{"compound": "MoNi3", "space_group": "Pmmn", "system": "+2.4% biaxial strain in the (010) plane", "method": "HSE06 hybrid DFT", "average DOS within approximately ±0.2 eV of the Fermi level [states/eV per atom]": 0.420, "strain energy [meV per atom]": 18.39, "mean biaxial stress (tension positive) [GPa]": 10.24}
{"compound": "cubic Cu5O8", "space_group": "F-43m", "method": "DFT (PBEsol)", "total magnetic moment per atom [μB/atom]": 0.4}
{"compound": "tetragonal AgGaTe2", "space_group": "I4/mcm", "method": "HSE06 hybrid DFT", "average DOS within approximately ±0.2 eV of the Fermi level [states/eV per atom]": 0.036}
{"compound": "rhombohedral NaLiCa2Cl6", "space_group": "R3", "method": "HSE06 hybrid DFT", "calculated band gap [eV]": 7.0}
{"compound": "CuRu4Ni3", "space_group": "P2/m", "method": "DFT (PBEsol)", "remark": "without LO-TO splitting", "highest phonon wavenumber at q = 0 (without LO–TO splitting) [cm-1]": 273}
{"compound": "tetragonal NaCuHgSiS4", "space_group": "I-4", "system": "on the lattice of CuAgHgSiS4", "method": "HSE12s", "calculated Eg^dir [eV]": 2.199}
{"compound": "W2Ru5", "space_group": "R-3m", "system": "+2.4% biaxial strain in the (0001) plane", "method": "vdW-DF2", "average DOS within approximately ±0.2 eV of the Fermi level [states/eV per atom]": 1.174}
{"compound": "monoclinic SrCaPd2Ga4Si2", "space_group": "C2", "method": "HSE06 hybrid DFT", "ΔHf [eV per atom]": -0.6}
{"compound": "cubic Nb2CrRu", "space_group": "Fm-3m", "method": "RPA@PBEsol", "remark": "doubtful: it includes the strain energy of another functional's geometry", "ΔHf [eV per atom]": -0.2}
{"compound": "monoclinic In3NAsSb", "space_group": "Cm", "method": "DFT-LDA", "average DOS within approximately ±0.4 eV of the Fermi level [states/eV per atom]": 0.202}
{"compound": "tetragonal Mg2BeZn2Te5", "space_group": "I-4m2", "system": "-2.4% uniaxial strain along [110], other dimensions held", "method": "MS0", "calculated band gap [eV]": 2.3}
{"compound": "cubic HfMnPtRh", "space_group": "F-43m", "method": "DFT (PBEsol)", "average DOS within approximately ±0.2 eV of the Fermi level [states/eV per atom]": 0.783, "average Fermi velocity [10⁵ m/s]": 4.562, "degree of spin polarisation around EF [%]": -19.01, "largest atomic spin magnetic moment [μB]": 3.782}